crystal & symmetry & method & result \\
\hline
W3MoTe4Se4 & P3m1 & r²SCAN+rVV10 shifted to the HSE06 gap & long-wavelength index of refraction 3.75; ε$_{inf}$ 14.1; refractive index n (λ = 589 nm) 4.35; birefringence Δn at long wavelengths 0.769; birefringence at 589 nm 0.957; photon energy hν at the 1 per micron onset of direct absorption 1.49 eV \\
MgCeKBr$_{6}$ & #163 & r²SCAN+U shifted to the HSE06 gap & long-wavelength index of refraction 1.64; ε$_{inf}$ 2.68; refractive index n (λ = 589 nm) 1.66; birefringence Δn at long wavelengths 0.026; birefringence at 589 nm 0.028; Abbe number 50 \\
KSbBr2F4 & P42/m & r²SCAN shifted to the HSE06 gap & long-wavelength index of refraction 1.53; ε$_{inf}$ 2.35; refractive index n (λ = 589 nm) 1.55; birefringence Δn at long wavelengths 0.091; birefringence at 589 nm 0.102; Abbe number 37 \\
ScAuBaSe$_{2}$S & #63 & r²SCAN shifted to the HSE06 gap & long-wavelength index of refraction 2.76; ε$_{inf}$ 7.61; refractive index n (λ = 589 nm) 3.09; birefringence Δn at long wavelengths 0.140; birefringence at 589 nm 0.213; photon energy hν at the 1 per micron onset of direct absorption 1.96 eV \\